First-principles data

Task: estimate the DFT-r2SCAN result for fcc Cu Σ9 (114)[1-10] symmetrical tilt grain boundary with Bi impurity (one solute per 1.08 nm² of boundary area) (remark: not checked against measurements).
Answer: surface segregation energy from a substitutional site in bulk Cu, solute left at its as-cleaved site (negative if bound) -2.39 eV